- Y2GaTe in Cmcm, No. 63, (001) facet, 4.1 Å thick film: HISS (remark: doubtful: it includes the strain energy of another functional's geometry) surface energy 1.0 J/m^2
- VRu3 in P6_3/mmc, No. 194, (0001) facet, 8.4 Å thick film: DFT (LDA) (remark: doubtful: it includes the strain energy of another functional's geometry) surface energy 2.7 J/m^2
- SrPS4 in P-1, No. 2, (110) facet, 10.8 Å thick film: HSE12 (remark: doubtful: it includes the strain energy of another functional's geometry) surface energy 0.0 J/m^2
- Ca2Pd3 in P4/mbm, No. 127, (100) facet, 3.5 Å thick film: DFT-HSE06 (remark: doubtful: it includes the strain energy of another functional's geometry) surface energy 0.9 J/m^2
- Ag6Al in R-3, No. 148, (11-20) facet, 11.3 Å thick film: DFT (LDA) (remark: doubtful: it includes the strain energy of another functional's geometry) surface energy 1.3 J/m^2
- Ca3Al2Si2 in Immm, No. 71, (100) facet, 10.2 Å thick film: HSE12 (remark: doubtful: it includes the strain energy of another functional's geometry) surface energy 1.2 J/m^2
- rhombohedral trinickel disulfide, (0001) facet, 7.0 Å thick film: DFT (LDA) (remark: doubtful: it includes the strain energy of another functional's geometry) surface energy 1.7 J/m^2
- TiTaAl in P6_3/mmc, No. 194, (10-10) facet, 7.9 Å thick film: DFT-HSE06 (remark: doubtful: it includes the strain energy of another functional's geometry) surface energy 2.7 J/m^2
- CaAu2AgAl2 in P-3m1, No. 164, (11-20) facet, 11.1 Å thick film: rMS-RPBEl (remark: doubtful: it includes the strain energy of another functional's geometry) surface energy 1.0 J/m^2
- Mg2Si in P4/nmm, (100) surface, 6.2 Å film: MACE-MPA-0 (machine-learned potential) surface energy 0.7 J/m^2
- Co3Ni2Ag in P-6m2, No. 187, (11-20) facet, 3.8 Å thick film: DFT-PBEsol surface energy 2.3 J/m^2
- Rb2PdH4 in I4/mmm, No. 139, (100) facet, 12.0 Å thick film: DFT-PBEsol surface energy 0.2 J/m^2
- AuCoO2 in R-3m, No. 166, (11-20) facet, 12.9 Å thick film: DFT-r2SCAN surface energy 1.4 J/m^2
- BaIr2As2 in I4/mmm, No. 139, (100) facet, 6.1 Å thick film: DFT (LDA) (remark: doubtful: it includes the strain energy of another functional's geometry) surface energy 1.3 J/m^2
- RuIr4 in I4/m, No. 87, (110) facet, 17.1 Å thick film: HSE12 (remark: doubtful: it includes the strain energy of another functional's geometry) surface energy 3.8 J/m^2
- CuClI in P-1, (100) surface, 12.1 Å film: DFT-PBEsol surface energy 0.2 J/m^2